Within revTPSS, orthorhombic IrCo$_2$NiSi$_4$ (space group No. 47) is found to have a density of states within about 0.2 eV of the Fermi level of 0.500 states/eV per atom. Within PET-MAD-S 1.6 (machine-learned potential), cubic Fr$_2$PdF$_6$ (space group No. 225) is found to have an energy of formation of -2.4 eV per atom. orthorhombic W$_4$Pd (space group No. 69) was studied in SCAN (remark: doubtful: it includes the strain energy of another functional's geometry), where its energy of formation equals 0.1 eV per atom. trigonal ordered WS$_{0.5}$SeTe$_{0.5}$ (space group No. 156) (+1.6% (0001) biaxial strain, out-of-plane dimension fixed) was studied in GW (G0W0 from r²SCAN), where its computed smallest direct gap equals 1.153 eV. tetragonal Ta$_2$Ag$_9$Ni (space group No. 123) (same cell size and shape as Ta$_2$Pt$_9$Ni) was studied in SevenNet-0 (machine-learned potential), where its shear modulus (Hill average) equals 36.44 GPa, its Young's modulus (Hill average) equals 103.4 GPa, its elastic constant C11 equals 238.1 GPa, its elastic constant C12 equals 204.6 GPa, its elastic constant C13 equals 197.3 GPa and its elastic constant C33 equals 234.2 GPa. monoclinic Ti$_5$CrN$_6$ (space group No. 12) was studied in PBEsol (remark: not the ground state), where its lattice constant a equals 5.127 Å, its lattice constant b equals 8.879 Å, its lattice constant c equals 5.118 Å, its density equals 5.682 g/cm³, its mean distance to the nearest neighbour equals 2.074 Å and its β of the conventional cell equals 109.6 °. Within PBEsol, orthorhombic TiAu$_4$ (space group No. 62) ((001)-plane biaxial strain: +0.75%) is found to have a density of states within about 0.4 eV of the Fermi level of 0.440 states/eV per atom, an energy relative to the unstrained cell of 1.590 meV/atom and a mean in-plane stress, positive in tension of 2.049 GPa. Within r2SCAN, rhombohedral ZnInAsSe (space group No. 160) (+4.5% (0001) biaxial strain, out-of-plane dimension fixed) is found to have a median energy of the optical transitions of 3.685 eV, an energy relative to the unstrained cell of 41.04 meV/atom and a mean in-plane stress, positive in tension of 5.174 GPa. orthorhombic SrCuCrS$_3$ (space group No. 63) (collinear up-up-down state) was studied in r2SCAN, where its net moment equals 0.2 μB per atom. Within r2SCAN, rhombohedral Pb$_3$Ge$_{12}$Si (space group No. 160) is found to have an energy of formation of 0.2 eV per atom. Within PBEsol, tetragonal NpSbS (space group No. 129) is found to have a volume of 22 Å³ per atom. monoclinic Zr$_4$FeNiSb$_2$ (space group No. 6) was studied in N12, where its volume equals 19 Å³ per atom. HfZrLiCuSn4 (space group Pmm2) was studied in rSCAN, where its density of states within about 0.2 eV of the Fermi level equals 0.456 states/eV per atom. Within SCAN, rhombohedral MnFe$_3$ (space group No. 166) (+2.4% [0001] uniaxial strain) (remark: doubtful: the run may have ended in a false, metastable or unconverged electronic or spin state) is found to have a net moment of 1.9 μB per atom. trigonal TiVCSi (space group No. 164) (-1.6% [0001] uniaxial strain) was studied in r2SCAN, where its volume equals 12 Å³ per atom. tetragonal Re$_3$Pt$_{12}$Cu (space group No. 123) (shear strain of +4.5% between the [001] and [100] directions) was studied in r2SCAN, where its computed band gap equals 0.0 eV. Within r²SCAN+D3(BJ), orthorhombic SnCl$_3$Br (space group No. 31) (under 2 GPa pressure) is found to have a hole mass (harmonic mean over directions) of 1.522 m_e. MnPd (space group P4/mmm) (at 3 GPa) was studied in HSE06 (remark: not the ground state), where its net moment equals 2.4 μB per atom. LiCd2GaS4 (space group I-42m) was studied in vdW-DF-C09, where its computed band gap equals 2.0 eV. monoclinic CoPd$_2$ (space group No. 12) (alternating spin-up and spin-down (010) planes) was studied in PBEsol, where its volume equals 13 Å³ per atom. Within LDA, rhombohedral SrGe$_2$P$_2$ (space group No. 166) (remark: doubtful: it includes the strain energy of another functional's geometry) is found to have an energy of formation of -0.5 eV per atom. Within PBEsol, trigonal Ir$_3$PtNi$_2$ (space group No. 156) is found to have a density of 18.52 g/cm³, a mean distance to the nearest neighbour of 2.566 Å, a lattice constant a of 2.690 Å, a lattice constant c of 12.72 Å and a mean distance from the Ir site to its 12 nearest neighbours of 2.690 Å. Within OFR2, rhombohedral Ta$_5$V$_2$ (space group No. 166) is found to have a density of states within about 0.2 eV of the Fermi level of 1.472 states/eV per atom. Within PBEsol, cubic Mg$_6$TiSe$_8$ (space group No. 225) is found to have an energy of formation of -1.2 eV per atom. hexagonal Mg$_2$RhAl (space group No. 194) was studied in r2SCAN, where its energy of formation equals -0.5 eV per atom. Within revTPSS, trigonal ordered CuGa$_{0.5}$Al$_{0.5}$O$_2$ (space group No. 164) (+1.6% (0001) biaxial strain, out-of-plane dimension fixed) is found to have a mean electron mass of 0.52 electron masses. Within PBEsol, orthorhombic Ti$_3$Nb$_3$Pt$_2$ (space group No. 25) (remark: without LO-TO splitting) is found to have a top optical phonon of 337 cm⁻¹. Within r2SCAN, cubic NbMoRuPt (space group No. 216) (same cell size and shape as NbMoRuNi) is found to have a computed band gap of 0.0 eV. Within LDA, orthorhombic CsMg$_3$ZnPAs$_2$ (space group No. 25) ((010)-plane biaxial strain: -1.5%) is found to have a hole mass (harmonic mean over directions) of 0.368 m_e. LiRuPb2O6 (space group R3) was studied in HSE06, where its density of states within about 0.2 eV of the Fermi level equals 0.097 states/eV per atom, its spin polarisation near the Fermi level equals -52.65 % and its largest spin moment on one atom equals 1.757 μB. Within PBEsol, MgCdZn2O4 (space group I-42m) is found to have a computed band gap of 0.8 eV. orthorhombic Mo$_2$NbVSe$_8$ (space group No. 25) was studied in rVV10, where its density of states within about 0.4 eV of the Fermi level equals 0.585 states/eV per atom, its spin polarisation near the Fermi level equals -7.14 % and its largest spin moment on one atom equals 0.534 μB.